Calculated properties

crystal  symmetry  theory  remark  energy of mixing from NaF and NaBr in the Fm-3m structure [meV/atom]
Na4BrF3  Pm-3m, #221  PET-OMAD-S (machine-learned potential)  doubtful: the cell and its end members may not have kept one structure  196.3
Na4Br3F  Pm-3m, #221  PET-OMAD-S (machine-learned potential)  doubtful: the cell and its end members may not have kept one structure  120.0
Na2BrF  P4/mmm, #123  DFT-PBE  doubtful: the cell and its end members may not have kept one structure  192.9